We ran PBE on VReB2 in Amm2 and found that its bulk modulus B is 322 GPa.

When Au4Rb5S8Cl in Pmmm is calculated with r2SCAN, the bulk modulus B is 28 GPa.

When Cu2TlBr3 in Cmc2_1 is calculated with r2SCAN+rVV10, the bulk modulus B is 23 GPa.

We ran r2SCAN on NbHf2B4N in P6_3/mmc and found that its bulk modulus B is 277 GPa.

When NaMgPt2Zn4 in P4/mmm is calculated with r2SCAN, the bulk modulus B is 113 GPa.

We ran r2SCAN on Mo3Li4O11 in C2 and found that its bulk modulus B is 27 GPa.

We ran r2SCAN on ZnCo2Fe in Fm-3m and found that its bulk modulus B is 180 GPa.

We ran r2SCAN on ZnAgPd2 in P4/mmm and found that its bulk modulus B is 146 GPa.

When AuRbF3 in Pm-3m is calculated with r2SCAN, the bulk modulus B is 70 GPa.

When LaBC5 in Cmcm is calculated with r2SCAN, the bulk modulus B is 165 GPa.

We ran r2SCAN on rocksalt RbF and found that its bulk modulus B is 30 GPa. In experiments on it, the bulk modulus is 27.72 GPa (NaCl structure, 298 K, from single-crystal elastic constants).

When In2BePd6 in P-62m is calculated with r2SCAN, the bulk modulus B is 146 GPa.

We ran r2SCAN on Zn2Pt2K in P-3m1 and found that its bulk modulus B is 40 GPa.

We ran r2SCAN+rVV10 on 2H delafossite AlAuO2 and found that its bulk modulus B is 201 GPa.

When PbSnTe2 in R-3m is calculated with r2SCAN, the bulk modulus B is 43 GPa.

When BePd3Ti3Si2 in P-62m is calculated with r2SCAN, the bulk modulus B is 173 GPa.

We ran r2SCAN+rVV10 on AuSbTe in P-3m1 and found that its bulk modulus B is 68 GPa.

We ran r2SCAN+rVV10 on SOF4 in C2/c and found that its bulk modulus B is 33 GPa.

We ran r2SCAN on fergusonite NbPrO4 and found that its bulk modulus B is 110 GPa.

When RhPtBi3Sb in Cm is calculated with r2SCAN, the bulk modulus B is 42 GPa.

We ran r2SCAN on Hf4Li3As5 in P-3m1 and found that its bulk modulus B is 101 GPa.

We ran r2SCAN on Hg3AgLa2 in P6/mmm and found that its bulk modulus B is 59 GPa.

When GaAu3Mg2 in P-3m1 is calculated with PBE, the bulk modulus B is 84 GPa.

We ran r2SCAN on NiS2 in Pnnm and found that its bulk modulus B is 94 GPa. When NiS2 (vaesite, Pa-3) is measured, the bulk modulus is 109 GPa (isothermal, linear P-V fit to 4 GPa, static compression).